Simulation summary

| Formula | Functional | Remark | one-step activation enthalpy at 298 K relative to the separated reactants [kJ/mol] |
|---|---|---|---|
| the gas-phase reaction HfEt4 + H2O → HfEt3(OH) + C2H6 | r²SCAN-D4//PBE0-D3(BJ) | not checked against measurements; the reactants first form a complex; the barrier from the reactants' complex may be much higher | -29.5 |